| compound | space group | case | theory | remark | result | experimental value |
|---|---|---|---|---|---|---|
| Bi4SiSe7 | P-3m1 | Si on Bi's site | a hydrogen-like model (on r2SCAN+rVV10's band mass) | a hydrogen-like estimate | E_C − E_D (DD-RSH-CAM) 0.00 eV; DD-RSH-CAM depth of the defect's deepest level from the nearer band edge 0.00 eV | - |
| SnSb2Te3 | P3m1 | - | DFT-HSE06 | - | calculated E_g 0.0 eV | - |
| PbTi3O7 | P21/m | - | DFT-HSE06 | - | calculated minimum vertical gap between the valence and conduction bands 3.79 eV; ρ 5.77 g/cm³; energy relative to the most stable decomposition products -3 meV per atom | density = 5790 kg/m³, or 5.79 g/cm³ (monoclinic) |
| U3Co2Ni4(001) slab | P-1 | - | DFT-r2SCAN | - | E_ads(C) from r2SCAN 1.584 eV; CH3 adsorption energy using the regularized-restored SCAN (r²SCAN) functional 0.02 eV; r2SCAN adsorption energy of C relative to that of CH3 1.56 eV | - |
| CaGa4O7 | C2/c | - | DFT-HSE06 | - | N_v*K* (electrons, HSE06) 1; minimum eigenvalue of the electron effective mass tensor at the HSE06 level 0.37 m_0; m_e* (HSE06, heaviest direction) 0.39 m_0; HSE06 minimum direct CB1–CB2 splitting near the CBM 2.84 eV; assured N_v*K* for electrons (HSE06) 1; assured electron DOS mass m_de calculated with the HSE06 hybrid functional 0.38 m_0 | - |
| Bi3GaS6 | Cmc21 | neutral Bi vacancy | DFT-r2SCAN | - | net moment change per monovacancy (ΔM_vac) 1 μ_B | - |
| thallium tantalum selenide (Tl3TaSe4) | I-43m | (110) surface plane | r2SCAN+rVV10 | - | E_ads of intact H2 with the calculation's own functional -0.09 eV | - |
| AgSnSe2 | R-3m | - | RPBE | on (10−14) | C_dl (RPBE) 13.0 μF/cm²; potential of zero charge (RPBE) -0.22 V | - |
| TaRh | P4/mmm | - | DFT-PBEsol | - | K_0 263 GPa | - |
| Nb2Ni3Si(11-23) slab | P63/mmc | - | DFT-r2SCAN | - | γ_surf 2.7 J/m² | - |
| LaGeSe3 | P21/c | - | r2SCAN+rVV10 | - | heat of formation -1.3 eV per atom | - |
| HgInPSe | R3m | (11-20) surface | r2SCAN+rVV10 | - | IP 5.5 eV | - |